Simulation summary

crystal & symmetry & method & remark & mixing energy relative to CsAlS₂ and CsAlSe₂ in the Ama2 structure [meV per atom] \\
\hline
Cs₂Al₂Se₃S & Pm & vdW-DF-cx & doubtful: it includes the strain energy of another functional's geometry & -3.061 \\